[PBE] Ta2VSi6 in C222, +1.5% biaxial strain in the (001) plane: electronic density of states near the Fermi level (within about 0.2 eV) = 0.392 states/eV per atom, E_strain = 7.483 meV per atom, mean in-plane stress σ∥ (positive = tensile) = 5.587 GPa
[CHGNet 0.3.0 (machine-learned potential)] ordered Si0.5Ge0.5 in P21/m, No. 11, +2.4% biaxial strain in (001), no Poisson relaxation: min. optical phonon freq. at Γ (imag. as negative) = 47.92 cm⁻¹